clean Si(001)-2×1, band of the twist of SiH2 bonded to C and Ge (mixed with the rock of CH3 bonded to Si; one mode per cell) at the reacting site after the step SiH3CH3(g) → SiH2CH3* + H* (at neighbouring atoms of two dimers in one row (bare Si and bare Ge)), 2.4 nm² cell / rev-vdW-DF2 (remark: the product may have lower forms) / ν̃_harm: 582 cm-1
SiO2(101) (α-cristobalite, 4.9 single silanols/nm²), band of the Hf-Cl stretch of Cl bonded to Hf (one mode per cell) at the reacting site after the step O-HfCl3* + NH3 → O-HfCl2(NH2)* + HCl (earlier: HfCl4 binds at O-H and loses Cl as HCl), cell area 1.6 nm² / rev-vdW-DF2 (remark: such values missed their lab check in r2SCAN+rVV10; the product may have lower forms; less sure, as it couples to atoms that were held) / ν̃_harm: 361 cm-1